Calculated properties

With PBEsol ΔSCF on r²SCAN+rVV10 geometries, we obtain for a surface Hf atom (bonded to 4 O and 2 F, and to Cl of the adsorbate; 1.1 Å below the adsorbate-free surface's top heavy atom) beside reacted SiCl4 (split into Cl3Si (on Hf and O) and Cl (on Hf)) on surface-fluorinated monoclinic HfO<sub>2</sub>(001) bearing 7.6 bridging fluorine atoms per square nanometer (coverage 0.95 per nm²) (remark: its lab check passed, but had no case like this; one of several forms of this termination; the surface is metastable, as it has a lower form; its calibration, in a metal, may not carry over; other products may be lower; less sure for a transition metal in a compound) a core-level Hf 4f7/2 binding energy (from the vacuum level of the adsorbate-free surface, calibrated to one measured line) of 22.25 eV.